DFT results

- alpha-Ti (P63/mmc), Pt substituting for Ti, 1 in 36: DFT (r2SCAN) density of states within about 0.4 eV of the Fermi level 1.173 states/eV per atom
- Cu<sub>2</sub>HgSnSe<sub>3</sub>Te (Cm), neutral antisite Hg on the Sn sublattice, calculated in a cell of 32 atoms: DFT (PBEsol) density of states within about 0.4 eV of the Fermi level 0.338 states/eV per atom
- In<sub>3</sub>Te<sub>4</sub> (R-3m), substitutional Bi impurity at the In site (site 1 of 2), substituted fraction x = 1/12: r²SCAN+D3(BJ) density of states within about 0.4 eV of the Fermi level 0.268 states/eV per atom
- A15 V<sub>3</sub>Sn, substitutional Ge impurity at the Sn site, substituted fraction x = 1/8: HSE12s density of states within about 0.4 eV of the Fermi level 0.839 states/eV per atom